[DD-PBE0 on HSE06 geometries] beta-Si3N4 (P63/m), P on N's site, charge -1, spin 1/2, on the N site with 3 Si at a mean 1.74 Å, about C1 symmetry, nucleus: Si with 4 N at 1.70 to 1.74 Å, 3.19 Å from the atom with the most spin (remark: this charge is never the stable one): Voronoi atomic spin population ρ = 0.034 electrons
[PBEsol on HSE06 geometries] diamond cubic silicon, substitutional Ni (NiSi), charge -2, spin 1, about C3v symmetry, nucleus: Si with 1 Ni at 2.26 Å and 3 Si at 2.33 to 2.34 Å, 2.26 Å from the atom with the most spin: Voronoi atomic spin population ρ = 0.059 electrons
[hybrid DFT (HSE06)] α-quartz silicon dioxide, F-vacancy pair (FO–VSi), charge 0, spin 1/2, about C1 symmetry, nucleus: Si with 4 O at 1.61 to 1.62 Å, 3.29 Å from the atom with the most spin: Voronoi atomic spin population ρ = 0.000 electrons
[PBEsol on HSE06 geometries] InGaZnO4 (P2/m), Fe on Ga's site, Ga and Zn ordered in rows, charge +1, spin 2, about Cs symmetry, nucleus: In with 6 O at 2.13 to 2.33 Å, 3.66 Å from the atom with the most spin, mean of 2 alike: Voronoi atomic spin population ρ = 0.004 electrons